Calculations on a 2-atom Rh cluster on monolayer WS2 (lowest heaped or upright form) with r2SCAN+rVV10 yield a minimum intra-cluster Rh-Rh bond length of 2.40 Å, a shortest adsorbate–S(surface) distance of 2.26 Å, a net Bader charge of the cluster of 0.24 e, a Hirshfeld-partitioned net spin moment on the supported cluster of 3.4 μ_B and a cluster/support interaction energy with the isolated cluster kept at its adsorbed geometry (positive for attraction) of 2.23 eV.
Calculations on Rh_2 cluster on the clean m-HfO2(-111) surface (most stable flat-lying geometry) with r2SCAN+rVV10 yield a minimum intra-cluster Rh-Rh bond length of 2.59 Å, a shortest adsorbate–O(surface) distance of 1.98 Å, a net Bader charge of the cluster of 0.00 e, a Hirshfeld-partitioned net spin moment on the supported cluster of 0.0 μ_B and a cluster/support interaction energy with the isolated cluster kept at its adsorbed geometry (positive for attraction) of 4.66 eV.
Calculations on a 5-atom Rh cluster on bare W-terminated WC(0001) (most stable flat-lying geometry) with r2SCAN+rVV10 yield a minimum intra-cluster Rh-Rh bond length of 2.87 Å, a shortest adsorbate–W(surface) distance of 2.44 Å, a net Bader charge of the cluster of -3.15 e, a Hirshfeld-partitioned net spin moment on the supported cluster of 0.0 μ_B and a cluster/support interaction energy with the isolated cluster kept at its adsorbed geometry (positive for attraction) of 25.23 eV.
Calculations on a 5-atom Rh cluster on clean beta-phase Si3N4(0001) (most stable three-dimensional or standing geometry) with r2SCAN+rVV10 (remark: the surface is metastable, as it has a lower form) yield a minimum intra-cluster Rh-Rh bond length of 2.38 Å, a shortest adsorbate–N(surface) distance of 1.97 Å, a net Bader charge of the cluster of -0.45 e, a Hirshfeld-partitioned net spin moment on the supported cluster of 0.6 μ_B and a cluster/support interaction energy with the isolated cluster kept at its adsorbed geometry (positive for attraction) of 16.48 eV.